| formula | symmetry | functional | result |
|---|---|---|---|
| orthorhombic AgCu3Pd2 | Fddd | r2SCAN meta-GGA | calculated density 10.37 g/cm^3; average distance from each atom to its closest neighbor 2.643 Å; lattice parameter along the a axis 5.301 Å; lattice parameter b 7.769 Å; c-axis lattice parameter 15.91 Å; shortest Pd–X distance (X any atom) 2.635 Å |
| tetragonal Ga2PdSc2 | P4/mbm | r2SCAN meta-GGA | calculated density 6.181 g/cm^3; average distance from each atom to its closest neighbor 2.632 Å; lattice parameter along the a axis 6.676 Å; c-axis lattice parameter 4.048 Å; average nearest-neighbor distance at the 4-coordinate Pd site 2.601 Å |